At the r²SCAN level, a neutral nitrogen vacancy defect (site 3 of 6) in Al3GaN6Sc2 (P3m1, No. 156) (48-atom host supercell, chemical potentials taken from the elemental phases) shows an E_form of 3.52 eV.
At the r²SCAN level, a neutral As vacancy (next to 2 Ni, 2 Pd and 3 Zr) in Zr3PdNi3As4 (Pm) (33-atom cell, from the pure elements) shows an E_form of 3.13 eV.
At the r²SCAN level, a neutral niobium vacancy defect (site 3 of 3) in CN4Nb3V2 (P3m1, No. 156) (40-atom host supercell, chemical potentials taken from the elemental phases) shows an E_form of 3.69 eV.
At the SCAN+rVV10 level, a neutral lanthanum antisite on the gallium site (site 1 of 4) in Au3Ga5La2 (P-4m2, No. 115) (30-atom host supercell, chemical potentials taken from the elemental phases) (remark: doubtful: it includes the strain energy of another functional's geometry) shows an E_form of -0.47 eV.
At the r²SCAN level, a neutral H interstitial in ScNi6P4 (P-6m2) (33-atom cell, from the pure elements) (remark: doubtful: it includes the strain energy of another functional's geometry) shows an E_form of 1.36 eV.
At the r2SCAN+rVV10 level, a neutral Co vacancy in Cr2CoB2 (P4/mbm) (40-atom cell, from the pure elements) shows an E_form of 2.02 eV.
At the SevenNet-l3i5 (machine-learned potential) level, a neutral Te vacancy (site 3 of 4) in Pb6SSeTe4 (P1) (36-atom cell, from the pure elements) shows an E_form of 1.39 eV.
According to HSE, a neutral rhodium vacancy defect (4-fold site) in As4Rh6Sc (P-6m2, No. 187) (33-atom host supercell, chemical potentials taken from the elemental phases) (remark: doubtful: it includes the strain energy of another functional's geometry) has an E_form of 1.28 eV.